Relaxed structures from a DFT study of interstitial Ar in HfZrO4 (P21)

They can include metastable forms and reference structures, such as a clean host or a free molecule. Learned potentials proposed many of the starting structures, and made any amorphous part.

A periodic cell (ArHf16O64Zr16), relaxed in r2SCAN with forces of up to 0.16 eV/Å left:
97
Lattice="-0.0046 0 10.5321 10.0993 0 5.2652 -0.0023 10.1551 5.266" pbc="T T T"
O 2.009 0.366 2.139
Zr 1.203 2.428 2.473
Zr 3.884 0.015 2.806
O 2.915 3.242 3.222
O 5.233 1.294 3.847
O 0.173 1.305 3.876
O 0.206 6.397 3.868
O 0.219 3.85 4.059
O 2.852 0.793 4.565
O 2.902 5.807 4.606
Hf 3.869 2.555 5.112
Hf 1.17 0.061 5.426
Hf 6.27 0.053 5.395
Hf 1.183 5.132 5.429
O 2.2 3.318 5.946
O 2.191 8.302 5.916
O 7.336 3.333 6.004
O 4.867 1.286 6.403
O 9.745 1.293 6.535
O 4.859 6.377 6.481
O 4.903 3.824 6.754
O 7.179 0.713 7.172
O 2.153 0.779 7.19
O 2.166 5.791 7.19
O 7.216 5.814 7.229
Zr 1.144 2.611 7.707
Zr 6.259 2.552 7.748
Zr 6.234 7.641 7.748
Zr 1.251 7.713 7.706
Zr 8.904 0.034 8.042
Zr 3.866 5.092 8.061
Zr 8.944 5.107 8.086
O 2.871 3.236 8.598
O 7.978 3.282 8.59
O 2.978 8.341 8.589
O 7.962 8.355 8.6
O 5.195 1.153 8.976
O 0.17 1.344 9.114
O 5.212 6.319 9.145
O 0.114 6.486 9.107
O 0.261 3.936 9.329
O 0.209 8.949 9.326
O 5.285 8.908 9.297
O 5.247 3.711 9.415
O 2.945 0.284 9.713
O 2.676 6.057 9.721
O 7.876 0.787 9.799
O 7.939 5.826 9.838
Hf 3.761 2.091 10.098
Hf 8.959 2.589 10.347
Hf 3.89 7.641 10.337
Hf 8.963 7.659 10.365
Hf 0.983 5.372 10.633
Hf 6.229 0.01 10.671
Hf 6.266 5.022 10.725
Hf 1.18 0.088 10.76
O 1.917 2.092 11.021
O 7.33 3.273 11.236
Ar 3.19 4.172 11.176
O 7.304 8.432 11.211
O 2.272 8.502 11.263
O 9.9 1.332 11.729
O 4.837 1.354 11.676
O 4.839 6.365 11.723
O 9.947 6.408 11.731
O 4.941 8.871 11.839
O 0.025 3.888 11.899
O 9.922 3.878 11.921
O 9.926 8.925 11.911
O 5.309 4.038 12.317
O 7.213 0.685 12.416
O 2.083 5.899 12.443
O 7.292 5.91 12.402
Zr 6.261 7.643 12.96
Zr 1.18 7.681 13.011
Zr 6.345 2.53 13.093
Zr 3.835 10.008 13.133
Zr 8.931 0.041 13.328
Zr 8.922 5.173 13.301
Zr 3.927 5.176 13.431
O 2.999 8.137 13.773
O 8.003 3.342 13.904
O 7.939 8.367 13.864
O 5.316 6.365 14.426
O 5.291 8.868 14.545
O 0.215 8.96 14.591
O 5.211 3.833 14.764
O 7.881 0.868 15.037
O 7.925 5.859 15.115
Hf 9.013 2.619 15.641
Hf 3.909 7.663 15.623
Hf 8.88 7.732 15.606
Hf 6.261 5.107 16.006
O 7.213 8.383 16.498
O 9.804 6.475 17.019
O 4.861 8.932 17.171
O 9.923 8.961 17.169

A periodic cell (ArHf16O64Zr16, charge +2), relaxed in r2SCAN with forces of up to 0.36 eV/Å left:
97
Lattice="-0.0046 0 10.5321 10.0993 0 5.2652 -0.0023 10.1551 5.266" pbc="T T T"
O 2.127 0.642 1.969
Zr 1.063 2.452 2.714
O 2.924 3.091 3.276
O 5.233 1.203 3.836
O 0.215 6.35 3.826
O 0.131 1.227 3.942
O 0.19 3.793 4.104
O 2.877 5.733 4.537
O 2.821 0.722 4.565
O 7.901 0.737 4.576
Hf 3.89 2.479 5.076
Hf 1.181 5.086 5.436
O 2.214 3.257 5.949
O 7.277 3.279 5.909
O 2.2 8.319 5.967
O 4.871 1.223 6.43
O 9.931 1.278 6.515
O 4.847 6.306 6.464
O 4.875 3.775 6.592
O 7.23 0.672 7.135
O 2.144 0.704 7.201
O 7.207 5.723 7.193
O 2.144 5.751 7.195
Zr 6.322 2.532 7.599
Zr 1.209 2.541 7.684
Zr 1.177 7.642 7.709
Zr 6.208 7.563 7.783
Zr 3.864 5.031 8.016
Zr 8.929 5.062 8.045
Zr 3.85 10.088 8.074
O 3.007 3.157 8.611
O 8.04 3.156 8.553
O 2.873 8.264 8.637
O 7.922 8.327 8.614
O 5.395 1.171 9.042
O 5.163 6.279 9.129
O 0.111 6.399 9.075
O 0.242 1.294 9.175
O 5.43 3.778 9.179
O 0.209 3.838 9.294
O 0.184 8.887 9.316
O 5.201 8.81 9.369
O 2.962 0.691 9.841
O 7.91 5.798 9.799
O 7.924 0.662 9.864
O 2.762 5.74 9.853
Hf 4.312 2.379 10.151
Hf 8.88 2.509 10.402
Hf 3.795 7.536 10.422
Hf 8.909 7.608 10.359
Hf 0.947 5.248 10.547
Hf 6.238 5.07 10.662
Hf 6.208 10.088 10.674
Hf 1.154 10.151 10.716
Ar 2.083 2.903 10.976
O 7.203 3.232 11.202
O 7.245 8.315 11.24
O 2.153 8.436 11.239
O 4.919 1.186 11.689
O 4.93 6.289 11.702
O 9.899 6.344 11.707
O 9.907 1.303 11.777
O 4.818 3.726 11.806
O 9.916 3.807 11.914
O 4.841 8.82 11.945
O 9.911 8.883 11.915
O 2.045 5.01 12.372
O 7.203 5.73 12.432
O 7.216 0.665 12.452
O 2.544 6.386 12.464
Zr 6.238 2.477 12.986
Zr 6.204 7.578 12.986
Zr 1.07 7.797 13.051
Zr 3.932 4.968 13.342
Zr 8.884 5.059 13.27
Zr 3.845 10.102 13.304
Zr 8.882 10.118 13.314
Zr 8.903 0.052 13.367
O 7.973 3.177 13.826
O 7.902 8.314 13.877
O 2.818 8.388 13.929
O 5.253 6.309 14.404
O 5.268 3.765 14.535
O 5.219 8.828 14.595
O 0.152 8.923 14.62
O 7.937 5.777 15.103
Hf 8.935 2.509 15.615
Hf 3.871 7.569 15.615
Hf 8.882 7.652 15.601
Hf 6.223 5.08 15.948
Hf 6.27 10.016 15.977
Hf 1.22 10.127 15.983
O 7.206 8.253 16.512
O 9.924 6.431 17.017
O 9.956 3.804 17.15
O 4.858 8.82 17.228
O 9.83 8.949 17.182

A periodic cell (ArHf16O64Zr16, charge +4), relaxed in r2SCAN with forces of up to 0.36 eV/Å left:
97
Lattice="-0.0046 0 10.5321 10.0993 0 5.2652 -0.0023 10.1551 5.266" pbc="T T T"
O 2.035 0.377 2.017
Zr 1.08 2.411 2.76
O 5.226 1.27 3.822
O 0.152 6.305 3.889
O 0.132 1.21 4.014
O 0.224 3.773 4.156
O 2.798 0.802 4.528
O 2.847 5.85 4.523
O 7.934 0.775 4.574
Hf 3.905 2.559 5.029
Hf 1.194 5.122 5.466
O 2.261 3.32 5.949
O 7.382 3.339 5.962
O 2.062 8.105 5.987
O 4.926 1.322 6.371
O 4.846 6.347 6.444
O 9.847 1.264 6.594
O 4.939 3.807 6.598
O 7.16 0.643 7.187
O 2.234 0.758 7.186
O 7.168 5.737 7.224
O 2.16 5.702 7.291
Zr 6.376 2.567 7.622
Zr 1.256 2.568 7.703
Zr 1.167 7.617 7.787
Zr 6.228 7.596 7.762
Zr 4.018 0.124 7.887
Zr 3.944 5.046 7.929
Zr 8.849 0.003 8.14
Zr 8.893 5.023 8.082
Zr 3.851 10.13 8.071
O 3.116 3.101 8.591
O 8.107 3.11 8.558
O 7.899 8.338 8.63
O 2.89 8.208 8.69
O 5.251 1.327 9.11
O 0.246 1.225 9.18
O 5.56 3.931 9.188
O 0.195 6.366 9.216
O 5.157 6.367 9.157
O 0.182 8.887 9.349
O 5.22 8.913 9.322
O 0.293 3.818 9.387
O 7.922 5.777 9.809
O 7.869 0.71 9.879
O 2.841 5.696 9.874
Hf 4.407 2.774 10.261
Hf 8.87 7.552 10.384
Hf 3.919 7.688 10.403
Hf 8.92 2.523 10.461
Hf 6.268 10.144 10.637
Ar 2.071 2.21 10.803
O 3.076 4.549 10.787
Hf 1.002 5.231 10.771
Hf 6.289 5.187 10.766
Hf 1.187 10.125 10.754
O 7.241 3.279 11.211
O 7.176 8.292 11.203
O 2.206 8.366 11.326
O 4.794 1.282 11.662
O 9.949 1.275 11.811
O 9.899 6.329 11.788
O 4.837 6.39 11.759
O 9.792 8.841 11.944
O 4.854 8.919 11.904
O 0.097 3.799 11.984
O 5.032 3.839 11.958
O 9.95 3.8 11.971
O 7.19 0.699 12.464
O 7.246 5.816 12.473
O 2.089 5.967 12.493
Zr 6.292 2.539 13.047
Zr 1.012 7.632 13.022
Zr 6.223 7.643 13.033
Zr 8.906 0.026 13.345
Zr 3.816 5.123 13.257
Zr 8.949 5.085 13.343
O 2.881 3.223 13.665
O 8.011 3.231 13.879
O 7.922 8.326 13.895
O 2.773 8.624 13.998
O 5.192 6.38 14.387
O 5.234 8.915 14.54
O 5.241 3.83 14.565
O 0.111 8.829 14.609
O 2.797 9.823 14.9
O 7.918 5.827 15.096
Hf 8.995 2.515 15.616
Hf 8.859 7.66 15.629
Hf 3.88 7.634 15.678
Hf 6.228 5.108 15.922
Hf 6.199 10.117 15.987
Hf 0.968 9.942 16.101
O 7.176 8.324 16.508
O 9.767 6.384 17.08
O 4.805 8.866 17.202
O 9.859 8.899 17.194

A periodic cell (ArHf16O64Zr16, charge -2), relaxed in r2SCAN with forces of up to 0.58 eV/Å left:
97
Lattice="-0.0046 0 10.5321 10.0993 0 5.2652 -0.0023 10.1551 5.266" pbc="T T T"
O 2.306 1.07 1.803
Zr 1.189 2.649 2.444
O 2.89 3.304 3.348
O 0.165 1.346 3.774
O 5.188 1.33 3.858
O 0.177 6.433 3.901
O 0.184 3.915 4.071
O 2.82 0.719 4.549
O 7.814 0.774 4.577
O 2.92 5.705 4.607
Hf 3.873 2.583 5.063
Hf 1.152 0.041 5.423
Hf 6.157 0.062 5.418
Hf 1.163 5.213 5.463
O 1.918 7.682 5.832
O 2.149 3.253 5.909
Hf 1.331 9.751 5.872
O 7.206 3.302 5.968
O 9.906 1.236 6.414
O 4.813 1.32 6.458
O 4.82 6.424 6.493
O 4.847 3.867 6.672
O 7.149 0.748 7.206
O 7.176 5.83 7.209
O 2.126 0.69 7.304
O 2.056 5.587 7.31
Zr 1.147 2.683 7.628
Zr 6.19 2.573 7.72
Zr 1.21 7.607 7.792
Zr 6.202 7.679 7.759
Zr 3.669 10.039 8.031
Zr 8.896 0.071 8.051
Zr 8.909 5.142 8.066
Zr 3.859 5.165 8.085
O 7.934 3.291 8.563
O 2.974 3.357 8.597
O 3.042 8.105 8.586
O 7.926 8.338 8.644
O 4.998 1.348 9.142
O 0.147 6.421 9.235
O 5.281 6.406 9.193
O 0.218 3.885 9.344
O 5.34 3.916 9.339
O 5.232 8.938 9.346
O 0.149 8.975 9.374
O 7.813 0.834 9.794
O 7.942 5.852 9.842
Ar 1.875 1.607 9.857
O 2.877 5.85 9.895
Hf 8.908 2.618 10.327
Hf 3.897 7.641 10.409
Hf 8.936 7.688 10.387
Hf 4.044 2.838 10.463
Hf 6.15 0.075 10.698
Hf 1.153 5.179 10.731
Hf 6.295 5.185 10.746
O 7.25 3.339 11.229
O 2.168 8.391 11.193
O 7.209 8.383 11.233
O 2.348 3.587 11.319
O 9.931 1.33 11.572
O 4.87 1.408 11.679
O 4.86 6.404 11.771
O 9.814 6.354 11.806
O 9.857 3.866 11.914
O 4.853 8.943 11.936
O 4.939 3.93 11.978
O 9.788 8.822 11.984
O 7.178 0.791 12.438
O 2.052 5.839 12.513
O 7.208 5.843 12.491
Zr 1.149 7.689 13.025
Zr 6.251 7.677 13.021
Zr 6.211 2.587 13.052
Zr 8.846 0.024 13.275
Zr 3.802 5.178 13.352
Zr 8.917 5.152 13.387
Zr 3.839 10.051 13.357
O 3.044 8.009 13.653
O 7.852 3.402 13.927
O 7.955 8.365 13.895
O 9.834 1.562 14.015
O 5.228 6.402 14.434
O 5.388 8.923 14.528
O 5.212 3.873 14.609
O 0.204 9.012 14.638
O 7.861 5.906 15.139
O 3.128 9.681 15.39
Hf 8.879 2.53 15.599
Hf 3.823 7.68 15.582
Hf 8.893 7.698 15.654
Hf 6.178 5.134 15.977
O 7.258 8.471 16.555
O 9.848 6.43 17.064
O 9.906 3.853 17.165
O 4.876 8.94 17.205
O 9.905 8.95 17.207

A periodic cell (ArHf16O64Zr16, charge -1, atomic moments summing to 0.8 μB), relaxed in r2SCAN with forces of up to 0.50 eV/Å left:
97
Lattice="-0.0046 0 10.5321 10.0993 0 5.2652 -0.0023 10.1551 5.266" pbc="T T T"
O 2.22 0.806 1.952
Zr 1.192 2.594 2.468
Zr 3.9 0.081 2.823
O 2.902 3.262 3.336
O 0.154 1.329 3.786
O 5.232 1.35 3.874
O 0.181 6.414 3.897
O 0.195 3.878 4.06
O 2.86 0.787 4.604
O 7.829 0.753 4.579
O 2.896 5.714 4.598
Hf 3.874 2.608 5.102
Hf 1.18 0.037 5.416
Hf 6.189 0.058 5.451
Hf 1.153 5.171 5.455
Hf 1.289 9.686 5.808
O 2.152 3.274 5.927
O 1.994 7.76 5.919
O 7.216 3.299 5.967
O 9.91 1.206 6.407
O 4.836 1.332 6.474
O 4.827 6.43 6.474
O 4.85 3.871 6.668
O 7.163 0.744 7.214
O 7.181 5.829 7.199
O 2.129 0.706 7.32
O 2.054 5.602 7.297
Zr 1.134 2.663 7.643
Zr 6.205 2.578 7.716
Zr 6.215 7.675 7.738
Zr 1.189 7.566 7.831
Zr 8.9 0.043 8.054
Zr 8.913 5.124 8.053
Zr 3.858 5.161 8.059
O 7.943 3.284 8.566
O 2.969 3.365 8.618
O 7.926 8.335 8.635
O 2.929 8.393 8.598
O 5.017 1.359 9.17
O 0.12 6.395 9.227
O 5.232 6.437 9.159
O 0.217 3.864 9.346
O 5.345 3.943 9.318
O 5.247 8.964 9.337
O 0.161 8.964 9.368
O 7.814 0.819 9.799
O 7.926 5.85 9.823
O 2.812 5.945 9.825
Ar 1.875 1.607 9.913
Hf 8.902 2.594 10.328
Hf 4.06 2.851 10.436
Hf 3.871 7.692 10.366
Hf 8.915 7.659 10.378
Hf 6.142 0.08 10.693
Hf 1.154 5.154 10.726
Hf 6.271 5.211 10.73
O 7.234 3.337 11.22
O 2.173 8.411 11.217
O 7.2 8.373 11.229
O 2.37 3.559 11.339
O 9.941 1.312 11.573
O 4.805 1.41 11.726
O 4.835 6.425 11.738
O 9.825 6.328 11.785
O 9.846 3.842 11.914
O 4.846 8.948 11.928
O 4.943 3.95 11.958
O 9.772 8.775 11.985
O 7.156 0.811 12.434
O 2.056 5.829 12.49
O 7.197 5.835 12.478
Zr 6.241 2.643 13.033
Zr 1.148 7.669 13.008
Zr 6.236 7.671 13.015
Zr 8.831 0.019 13.255
Zr 3.796 5.181 13.341
Zr 8.905 5.143 13.376
Zr 3.836 10.053 13.357
O 3.035 8.002 13.656
O 7.863 3.395 13.932
O 7.951 8.352 13.89
O 9.843 1.535 14.022
O 5.219 6.399 14.418
O 5.393 8.924 14.525
O 5.214 3.879 14.598
O 0.199 8.993 14.634
O 7.85 5.907 15.125
O 3.133 9.692 15.364
Hf 8.889 2.509 15.609
Hf 3.84 7.69 15.568
Hf 8.889 7.696 15.651
Hf 6.185 5.135 15.964
O 7.256 8.484 16.547
O 9.85 6.404 17.046
O 9.929 3.817 17.18
O 9.904 8.936 17.204
O 4.878 8.963 17.22

A periodic cell (ArHf16O64Zr16, charge +1, atomic moments summing to 0.9 μB), relaxed in r2SCAN with forces of up to 0.17 eV/Å left:
97
Lattice="-0.0046 0 10.5321 10.0993 0 5.2652 -0.0023 10.1551 5.266" pbc="T T T"
O 2.073 0.553 2.049
Zr 1.135 2.501 2.568
Zr 3.96 0.035 2.82
O 2.884 3.276 3.25
O 0.162 1.291 3.895
O 5.254 1.295 3.861
O 0.182 6.378 3.871
O 0.193 3.841 4.084
O 2.833 0.808 4.529
O 2.875 5.819 4.61
Hf 3.859 2.555 5.12
Hf 6.271 0.042 5.418
Hf 1.168 0.051 5.436
Hf 1.169 5.126 5.441
O 2.197 3.324 5.97
O 7.321 3.332 6.009
O 2.185 8.331 5.951
O 4.855 1.275 6.406
O 9.764 1.291 6.548
O 4.836 6.368 6.489
O 4.881 3.813 6.759
O 7.182 0.722 7.175
O 2.15 0.791 7.175
O 2.155 5.786 7.197
O 7.188 5.796 7.237
Zr 1.133 2.601 7.711
Zr 6.26 2.552 7.736
Zr 1.243 7.667 7.736
Zr 6.229 7.62 7.759
Zr 8.894 0.026 8.046
Zr 3.856 5.078 8.062
Zr 8.909 5.107 8.093
O 2.846 3.211 8.647
O 7.974 3.267 8.599
O 7.949 8.349 8.604
O 2.911 8.45 8.603
O 5.216 1.142 8.98
O 0.19 1.326 9.146
O 5.178 6.316 9.147
O 0.075 6.465 9.11
O 0.2 8.94 9.333
O 5.272 8.906 9.303
O 5.241 3.707 9.414
O 0.253 3.913 9.36
O 2.936 0.32 9.708
O 2.634 6.104 9.705
O 7.877 0.772 9.816
O 7.904 5.831 9.835
Hf 3.843 2.086 10.082
Hf 3.867 7.656 10.335
Hf 8.929 2.574 10.375
Hf 8.938 7.637 10.373
Hf 0.957 5.383 10.637
Hf 1.135 0.04 10.723
Hf 6.233 5.033 10.74
O 1.966 2.026 11.144
Ar 3.131 4.157 11.15
O 7.31 3.286 11.25
O 7.303 8.429 11.23
O 2.275 8.517 11.292
O 4.85 1.339 11.69
O 9.889 1.323 11.748
O 4.808 6.369 11.722
O 9.928 6.394 11.735
O 0.019 3.883 11.913
O 9.909 3.867 11.937
O 4.936 8.865 11.853
O 9.947 8.92 11.937
O 5.255 4.021 12.297
O 7.204 0.69 12.434
O 2.063 5.905 12.442
O 7.266 5.903 12.409
Zr 6.241 7.637 12.979
Zr 1.161 7.668 13.021
Zr 6.327 2.554 13.085
Zr 3.812 9.998 13.137
Zr 8.917 0.034 13.334
Zr 8.891 5.156 13.306
Zr 3.9 5.181 13.434
O 2.97 8.147 13.796
O 7.994 3.326 13.911
O 7.919 8.374 13.876
O 5.287 6.359 14.428
O 0.192 8.935 14.595
O 5.269 8.859 14.564
O 5.197 3.827 14.759
O 7.894 0.843 15.058
O 7.895 5.854 15.114
Hf 3.886 7.661 15.637
Hf 8.866 7.726 15.607
Hf 8.982 2.599 15.654
Hf 6.239 10.133 15.949
Hf 6.234 5.106 16.004
O 7.206 8.367 16.513
O 9.777 6.466 17.024
O 4.863 8.92 17.193
O 9.916 8.953 17.177

A periodic cell (ArHf16O64Zr16, charge +3, atomic moments summing to 0.9 μB), relaxed in r2SCAN with forces of up to 0.50 eV/Å left:
97
Lattice="-0.0046 0 10.5321 10.0993 0 5.2652 -0.0023 10.1551 5.266" pbc="T T T"
O 2.133 0.667 1.957
Zr 1.063 2.447 2.715
O 2.915 3.139 3.283
O 5.22 1.206 3.827
O 0.21 6.354 3.831
O 0.144 1.215 3.945
O 0.197 3.793 4.099
O 2.819 0.714 4.564
O 7.893 0.751 4.566
O 2.89 5.726 4.556
Hf 3.882 2.472 5.085
Hf 1.16 5.078 5.45
O 7.292 3.283 5.923
O 2.216 3.256 5.955
O 2.198 8.334 5.968
O 4.867 1.224 6.429
O 9.924 1.289 6.52
O 4.843 6.304 6.469
O 4.883 3.775 6.597
O 7.224 0.665 7.13
O 2.129 0.662 7.194
O 7.212 5.732 7.199
O 2.142 5.76 7.188
Zr 6.328 2.53 7.602
Zr 1.21 2.528 7.684
Zr 1.175 7.648 7.696
Zr 6.214 7.57 7.772
Zr 3.861 5.025 8.01
Zr 3.853 10.102 8.048
Zr 8.93 5.058 8.051
O 3.003 3.163 8.602
O 8.049 3.153 8.55
O 2.869 8.293 8.629
O 7.932 8.324 8.603
O 5.388 1.167 9.035
O 0.089 6.4 9.049
O 5.16 6.286 9.133
O 0.242 1.296 9.179
O 5.425 3.774 9.186
O 0.204 3.833 9.276
O 5.221 8.825 9.336
O 0.18 8.873 9.311
O 2.954 0.7 9.831
O 7.899 5.795 9.806
O 7.924 0.661 9.857
O 2.744 5.774 9.859
Hf 4.308 2.369 10.141
Hf 8.886 2.503 10.397
Hf 3.832 7.575 10.366
Hf 8.895 7.606 10.358
Hf 0.916 5.27 10.49
Hf 6.223 5.069 10.66
Hf 1.154 10.122 10.708
Hf 6.207 10.1 10.67
Ar 2.105 2.953 10.992
O 7.223 3.244 11.203
O 7.224 8.307 11.231
O 2.135 8.32 11.254
O 4.925 1.177 11.674
O 4.849 6.275 11.721
O 9.881 6.339 11.705
O 9.914 1.297 11.771
O 4.848 3.706 11.819
O 9.924 3.804 11.912
O 4.823 8.822 11.916
O 9.905 8.886 11.911
O 2.162 5.092 12.291
O 7.214 0.646 12.44
O 7.16 5.73 12.44
O 2.517 6.312 12.81
Zr 6.267 2.443 12.977
Zr 6.189 7.592 12.976
Zr 1.018 7.834 13.074
Zr 8.86 5.046 13.253
Zr 3.836 10.093 13.303
Zr 8.879 10.121 13.311
Zr 8.9 0.065 13.368
Zr 4.071 4.919 13.362
O 7.98 3.167 13.82
O 7.89 8.315 13.871
O 2.8 8.385 13.935
O 5.278 6.301 14.419
O 5.305 3.744 14.554
O 5.207 8.823 14.577
O 0.137 8.938 14.622
O 7.955 5.759 15.109
Hf 8.946 2.516 15.616
Hf 3.871 7.581 15.625
Hf 8.869 7.651 15.593
Hf 6.241 5.083 15.974
Hf 6.268 10.012 15.957
Hf 1.219 10.143 15.986
O 7.191 8.245 16.497
O 9.95 6.442 17.014
O 9.985 3.835 17.159
O 4.852 8.817 17.21
O 9.813 8.957 17.171

A periodic cell (ArHf16O64Zr16, charge +4), relaxed in r2SCAN with forces of up to 0.34 eV/Å left:
97
Lattice="-0.0046 0 10.5321 10.0993 0 5.2652 -0.0023 10.1551 5.266" pbc="T T T"
O 2.001 0.468 1.913
Zr 0.962 2.338 2.324
Zr 3.856 0.014 2.75
O 2.807 2.158 3.548
O 0.257 6.362 3.808
O 0.092 1.217 3.855
O 5.218 1.289 3.926
O 0.227 3.772 4.027
O 7.861 0.73 4.548
O 2.744 0.995 4.487
O 3.045 5.704 4.581
Hf 4.011 2.643 5.271
Hf 0.972 0.011 5.411
Hf 6.184 0.014 5.402
Hf 1.228 5.093 5.458
O 2.176 8.277 5.857
O 7.179 3.206 5.968
O 2.257 3.323 5.956
O 9.769 1.228 6.454
O 4.824 1.298 6.506
O 4.898 6.339 6.536
O 4.916 3.847 6.759
O 2.129 0.719 7.094
O 7.114 0.628 7.216
O 2.185 5.816 7.203
O 7.301 5.833 7.196
Zr 1.171 2.517 7.684
Zr 1.173 7.662 7.697
Zr 6.259 2.523 7.805
Zr 6.216 7.644 7.777
Zr 3.875 0.078 8.025
Zr 3.868 5.097 8.12
Zr 8.955 5.066 8.08
O 2.827 3.29 8.634
O 7.954 3.281 8.601
O 2.869 8.328 8.631
O 7.948 8.324 8.596
O 0.182 6.306 9.041
O 0.147 1.266 9.12
O 5.185 1.289 9.137
O 0.114 3.75 9.182
O 5.2 6.357 9.152
O 0.136 8.849 9.294
O 5.185 8.912 9.331
O 5.215 3.804 9.371
O 2.822 0.633 9.752
O 7.834 0.753 9.803
O 7.936 5.806 9.829
O 2.806 5.789 10.06
Hf 3.834 2.508 10.349
Hf 8.939 7.615 10.341
Hf 8.897 2.56 10.351
Hf 1.025 4.959 10.431
Hf 3.792 7.651 10.431
Hf 6.257 5.072 10.652
O 2.05 2.979 11.148
O 7.217 3.274 11.229
O 7.254 8.368 11.202
O 2.103 8.541 11.17
O 4.774 1.248 11.725
O 9.815 1.288 11.742
O 0.046 6.344 11.692
O 9.907 6.336 11.689
O 4.997 6.383 11.689
O 9.942 3.809 11.861
O 4.812 8.927 11.904
O 9.879 8.864 11.862
O 4.771 3.811 11.999
O 7.109 0.669 12.442
O 7.138 5.755 12.502
Ar 2.005 4.779 12.921
O 3.071 7.098 12.875
Zr 6.269 7.74 12.92
Zr 0.988 7.782 12.918
Zr 6.188 2.5 12.976
Zr 8.88 5.062 13.225
Zr 8.824 0.052 13.336
Zr 8.839 10.092 13.308
Zr 4.38 5.314 13.413
O 7.876 3.211 13.833
O 2.852 8.198 13.84
O 7.94 8.264 13.88
O 5.508 6.471 14.54
O 0.181 8.906 14.508
O 5.212 3.863 14.617
O 5.139 8.911 14.561
O 8.034 5.679 15.152
Hf 8.834 2.531 15.557
Hf 8.876 7.555 15.598
Hf 3.933 7.577 15.752
Hf 1.132 10.132 15.912
Hf 6.19 10.124 15.936
Hf 6.333 5.09 16.07
O 7.182 8.301 16.451
O 9.818 3.804 17.067
O 9.758 8.929 17.108
O 4.831 8.883 17.216

A periodic cell (ArHf16O64Zr16, charge +3, atomic moments summing to 0.9 μB), relaxed in r2SCAN with forces of up to 0.36 eV/Å left:
97
Lattice="-0.0046 0 10.5321 10.0993 0 5.2652 -0.0023 10.1551 5.266" pbc="T T T"
Zr 1.057 2.759 2.557
O 2.811 3.347 3.398
O 0.24 1.339 3.846
O 5.256 1.177 3.902
O 0.178 6.405 3.901
O 0.159 3.902 4.063
O 2.793 0.712 4.517
O 7.883 0.796 4.552
O 2.874 5.86 4.57
Hf 3.873 2.536 5.102
Hf 1.094 0.038 5.449
Hf 6.231 0.033 5.492
Hf 1.205 5.128 5.455
O 2.163 3.268 5.927
O 7.255 3.33 5.907
O 2.141 8.305 5.875
O 4.837 1.278 6.487
O 10.097 1.341 6.486
O 4.86 6.418 6.493
O 4.835 3.865 6.601
O 7.286 0.841 7.145
O 2.092 0.735 7.16
O 7.132 5.709 7.231
O 2.139 5.825 7.178
O 1.958 9.815 7.314
Zr 6.287 2.689 7.636
Zr 1.114 2.574 7.692
Zr 1.136 7.7 7.705
Zr 6.238 7.565 7.848
Zr 8.957 0.089 8.043
Zr 3.866 5.179 8.015
Zr 8.877 5.166 8.105
Zr 3.836 9.7 8.422
O 2.842 3.326 8.472
O 7.954 3.295 8.62
O 2.964 7.897 8.713
O 7.881 8.394 8.684
O 5.135 1.323 8.885
O 0.123 1.297 9.105
O 5.27 3.841 9.246
O 5.232 6.313 9.204
O 0.224 6.389 9.159
O 0.19 3.833 9.339
O 0.175 8.92 9.296
O 5.214 8.745 9.546
O 7.989 0.822 9.806
O 2.768 0.851 9.837
O 7.872 5.869 9.842
O 2.94 5.561 9.933
Hf 3.719 2.771 10.141
O 5.315 1.375 10.343
Hf 8.907 2.611 10.375
Hf 8.886 7.648 10.396
Hf 3.818 7.415 10.556
Hf 6.232 5.042 10.726
Hf 1.142 5.095 10.719
O 2.18 8.403 11.248
O 2.118 3.31 11.27
O 7.3 3.34 11.301
O 7.236 8.399 11.333
O 9.834 1.312 11.736
O 4.908 6.278 11.829
O 9.915 6.406 11.767
O 4.896 3.752 11.922
O 9.918 3.864 11.922
O 9.769 8.914 11.871
O 4.835 8.846 12.022
Ar 3.727 1.529 12.321
O 7.083 0.701 12.38
O 2.197 5.875 12.431
O 7.259 5.856 12.467
Zr 6.251 7.644 13.028
Zr 1.131 7.651 13.009
Zr 6.343 2.561 13.073
Zr 8.845 0.043 13.333
Zr 8.947 5.129 13.322
Zr 3.735 10.099 13.276
Zr 3.872 5.077 13.355
O 7.973 3.274 13.883
O 2.821 8.352 13.927
O 7.762 8.586 14.128
O 5.242 6.367 14.437
O 5.243 3.79 14.579
O 0.137 8.928 14.562
O 5.178 8.923 14.624
O 7.917 5.865 15.081
Hf 8.954 2.555 15.641
Hf 3.923 7.619 15.625
Hf 8.998 7.592 15.632
Hf 6.562 9.822 15.845
Hf 6.22 5.124 15.944
Hf 1.103 10.138 15.875
O 7.32 8.157 16.642
O 9.889 6.382 17.048
O 9.847 3.884 17.206
O 9.873 8.927 17.18
O 4.926 8.984 17.294
